DFT results

formula; symmetry; system; method; result
Ti2Mo5; R-3m; Pb substituting for Mo (site 2 of 3), 1 in 20; DFT-r2SCAN; "lattice constant a 4.453 Å; lattice constant c 19.43 Å; mean distance from the doped site to its 14 nearest neighbours 2.977 Å; change in volume per atom 1.754 %"
orthorhombic Ta11Nb; Cmmm, orthorhombic; Pb_Ta center (site 2 of 5), 4.55% Pb-doped; DFT-r2SCAN; "lattice constant a 4.692 Å; lattice constant b 14.10 Å; lattice constant c 6.638 Å; mean distance from the doped site to its 8 nearest neighbours 3.000 Å; change in volume per atom 1.347 %"
YAG (YAG); Ia-3d, cubic; Hf_Y center, 1 out of 12; DFT-HSE06; "lattice constant a 11.97 Å; mean distance from the doped site to its 8 nearest neighbours 2.314 Å; change in volume per atom -0.524 %"
hexagonal Ti4ZnN3; P6_3/mmc, hexagonal; Bi_Ti center (6-fold site), 3.12% Bi-doped; DFT-r2SCAN; "lattice constant a 3.019 Å; lattice constant c 23.25 Å; mean distance from the doped site to its 6 nearest neighbours 2.323 Å; change in volume per atom 2.274 %"